* MnCo$_3$Ga$_2$ (Cmmm), (110) facet, Mn-terminated, with Co beneath and, on the other side, Co-terminated, with Ga, Co and Ga beneath: r²SCAN mean surface energy γ 2.23 J m-2, isotropic part of the mean tensile surface stress 0.8 N/m
* Au$_2$HfIn (Fm$\bar{3}$m), (111) facet, In-terminated, with Au beneath and, on the other side, Au-terminated, with Hf beneath: r²SCAN mean surface energy γ 1.01 J m-2, isotropic part of the mean tensile surface stress 2.8 N/m